Calculated properties

| formula | space group | system | theory | remark | result |
|---|---|---|---|---|---|
| TaWAs2 | Pmm2 | -0.5% uniaxial strain along [001] | DFT-r2SCAN | - | density of states within about 0.2 eV of the Fermi level 0.378 states/eV per atom; mean Fermi velocity 4.642 10⁵ m/s |
| SrPbTi2S6 | P4/mmm, tetragonal | - | AM05 | - | density of states within about 0.2 eV of the Fermi level 0.304 states/eV per atom |
| Ni4Si3Ge | Pm, monoclinic | -1.5% biaxial strain in the (001) plane | DFT-PBE | - | density of states within about 0.2 eV of the Fermi level 0.317 states/eV per atom; energy relative to the unstrained cell 4.493 meV/atom; mean in-plane stress, positive in tension -3.817 GPa |
| Ni2Cu3 | C2/m, monoclinic | - | SCAN | doubtful | density of states within about 0.2 eV of the Fermi level 0.726 states/eV per atom |
| Ge3SiC2 | P3m1, trigonal | - | DFT-r2SCAN | - | density of states within about 0.2 eV of the Fermi level 0.178 states/eV per atom |
| MgNiH2 | P4/mmm, tetragonal | +3% biaxial strain in the (001) plane | r²SCAN+rVV10 | - | density of states within about 0.2 eV of the Fermi level 0.174 states/eV per atom; mean Fermi velocity 7.891 10⁵ m/s |
| W2S3Se | P3m1, trigonal | - | rev-vdW-DF2 | doubtful | density of states within about 0.2 eV of the Fermi level 0.338 states/eV per atom |
| TiSSe | P-6m2, hexagonal | - | DFT (LDA) | doubtful | density of states within about 0.2 eV of the Fermi level 0.391 states/eV per atom |